r²SCAN run on TlMnF3 (space group No. 221) finished: heat of formation = -2.54 eV/atom
r²SCANh run on Rb2W(O2)4 (space group No. 167) finished: heat of formation = -1.21 eV/atom
r²SCAN run on In2SbTe (space group No. 123) finished: heat of formation = -0.25 eV/atom
r²SCAN run on ScNi2Ga (space group No. 225) finished: heat of formation = -0.56 eV/atom
r²SCAN run on Co5Si3 (space group No. 193) finished: heat of formation = -0.31 eV/atom
r²SCAN run on Sc2CoSi2 (space group No. 12) finished: heat of formation = -0.82 eV/atom
HSEsol run on ZnGaPS (space group No. 160) finished: heat of formation = -0.71 eV/atom
r²SCAN run on Sm8Sb3O8 (space group No. 12) finished: heat of formation = -3.02 eV/atom
HSE06+D3 run on Ag2ZnSiTe4 (space group I-4) finished: heat of formation = -0.20 eV/atom
r²SCAN run on ScAl(BO3)2 (space group No. 148) finished: heat of formation = -3.12 eV/atom
r²SCAN+U+rVV10 run on Sr4CoSbO8 (space group No. 65) finished: heat of formation = -2.56 eV/atom
r²SCAN+rVV10 run on N2S3O (space group No. 9) finished: heat of formation = 0.10 eV/atom